Calculated properties

* ordered Sn0.125Si0.375Ge0.5 (P3m1, no. 156), at 1 GPa: MS-PBEl volume 23 Å³/atom
* Cs2SiS3 (C2/m, no. 12), -1.5% uniaxial strain along [010]: AM05 computed energy band gap 2.9 eV
* KInO2 (R-3m, no. 166): optB88-vdW (remark: without LO-TO splitting) highest phonon wavenumber at q = 0 (without LO–TO splitting) 474 cm⁻¹
* Rb2NaInI4 (P2/m, no. 10), -0.75% biaxial strain in the (100) plane: HSE computed Eg^dir 3.589 eV
* ScInAl2O6 (P-3m1, no. 164): r²SCAN volume 11 Å³/atom
* Cu6AsN (Fm-3m): GGA-PBEsol double refraction (ne − no) 0.000
* Sr3AsFBr2 (P4/mmm): PET-MAD-S 1.6 (machine-learned potential) (remark: without LO-TO splitting) highest phonon wavenumber at q = 0 (without LO–TO splitting) 199 cm⁻¹
* CsNaLiP (R3m, no. 160): GGA-PBEsol C44 2.16 GPa, ν (Hill average) 0.303
* TaNi4Ga (F-43m, no. 216): HSE (remark: doubtful: it includes the strain energy of another functional's geometry) heat of formation -0.2 eV per atom
* Al2S3 (R-3, no. 148): HSE06+BSE n(589 nm) with excitonic effects 2.695
* ordered Mg0.5Hg0.5S0.25Se0.75 (P3m1, no. 156), on the lattice of Cd2Hg2SSe3: LDA+SOC (remark: without LO-TO splitting) highest phonon wavenumber at q = 0 (without LO–TO splitting) 334 cm⁻¹
* YScAlN3 (P3m1, no. 156), +2% uniaxial strain along [0001]: GGA-PBEsol (remark: doubtful: the gap is so narrow that the bands may be inverted) me* 0.27 m0
* ordered Ge0.5Si3.5C (R3m, no. 160), at 6 GPa: GGA-PBEsol density of states N(E) averaged over approximately EF ± 0.2 eV 0.149 states/eV per atom
* BaAlZn2 (Fm-3m, no. 225): HSE Fermi-surface average of vF 9.853 10⁵ m/s
* AuAg3 (P-6m2, no. 187): GGA-PBEsol resistivity ρ at 300 K 3 μΩ-cm
* Mn3GaN (P4/mmm, no. 123): PBEsol+SOC (remark: not the ground state) density of states N(E) averaged over approximately EF ± 0.4 eV 0.933 states/eV per atom, maximum spin magnetic moment on a single atom 1.698 μB, highest atom-resolved orbital moment mL in absolute value 0.027 μB [experimental value: Mn3GaN (cubic, Pm-3m): ordered moment 2.34 μB (for Mn, 4.2 K)]
* Sc3CuAl2 (P4/mmm, no. 123): r2SCAN+rVV10 density of states N(E) averaged over approximately EF ± 0.2 eV 0.570 states/eV per atom
* GaAl2BN4 (I-4), -3% biaxial strain in the (001) plane: r²SCAN computed energy band gap 3.9 eV
* Mg3CdZn2Se6 (P3m1, no. 156): LDA hole effective mass (harmonic mean over directions) 0.384 m0
* PdPtB2 (I-4m2, no. 119), at 4.5 GPa: vdW-DF-cx density of states N(E) averaged over approximately EF ± 0.2 eV 0.169 states/eV per atom, Fermi-surface average of vF 5.856 10⁵ m/s
* zinc-blende Si0.5Ge0.5: HSE volume 21 Å³/atom
* NbWSe3Te (P3m1): rVV10 volume 23 Å³/atom
* NbAs2 (C2/m, no. 12), +0.5% biaxial strain in the (001) plane: GGA-PBEsol total energy per atom referenced to zero strain 0.829 meV/atom, average in-plane stress (tensile positive) 1.492 GPa
* Ta2WV (P4/mmm, no. 123): HSE density of states N(E) averaged over approximately EF ± 0.2 eV 0.980 states/eV per atom, Fermi-surface average of vF 5.810 10⁵ m/s
* YScSb (P4/nmm, no. 129): MACE-MPA-0 (machine-learned potential) Voigt–Reuss–Hill shear modulus 42.42 GPa, E_Hill 106.1 GPa, C11 108.5 GPa, C12 60.87 GPa, C13 39.03 GPa, C33 142.1 GPa
* Ti4PtLi (P4/mmm, no. 123): HSE (remark: doubtful: it relaxed to a cell whose proportions differ from the given one's by over 8%) heat of formation -0.3 eV per atom
* Fe2NiRu5 (I4/mmm, no. 139): PET-OMat-S (machine-learned potential) heat of formation 0.2 eV per atom
* PdNb2S4Se2 (C2/m, no. 12), -1% uniaxial strain along [010]: r²SCAN density of states N(E) averaged over approximately EF ± 0.2 eV 0.155 states/eV per atom
* Zn2Ge (Fm-3m, no. 225): HISS density of states N(E) averaged over approximately EF ± 0.2 eV 0.140 states/eV per atom, Voigt–Reuss–Hill shear modulus 31.97 GPa, E_Hill 83.79 GPa, C11 103.3 GPa, C12 58.87 GPa, C44 40.82 GPa
* Ga2O3 (R-3, no. 148), at 6 GPa: r²SCAN lowest zone-centre optic mode frequency (negative when imaginary) 139.4 cm⁻¹, mean high-frequency relative permittivity 3.811, orientationally averaged refractive index in the long-wavelength limit 1.952, double refraction (ne − no) -0.088 [experimental value: Ga2O3 (C2/m) at ambient pressure: refractive index 1.84 (single crystal, at 980 nm, lower of two values); Ga2O3 (β, C2/m) at ambient pressure: electronic permittivity 3.6]
* Cs2Li2HfSe4 (C222): r²SCAN volume 32 Å³/atom
* ordered YSb0.2P0.8 (Immm, no. 71), +6.75% shear strain between [010] and [001]: HSE computed energy band gap 0.0 eV